DFT results

crystal & space group & system & theory & surface energy [J/m²] \\
\hline
AlPtCoIr & P4mm & (110) facet, 7.8 Å thick film & r2SCAN & 2.1 \\
HgCd$_2$S$_3$ & Cmc2$_1$ & (100) facet, 18.6 Å thick film & r2SCAN & 0.4 \\